First-principles data

formula  case  theory  remark  Rice-Wang strengthening energy per solute atom (positive = strengthening, negative = embrittling), solute in its most stable site on either fracture surface [eV]
Fe solute at the Σ3 (111)[1-10] STGB in fcc Cu  1 solute atom per 0.66 nm²  DFT-PBEsol  only its sign in r2SCAN was checked against measurements  0.02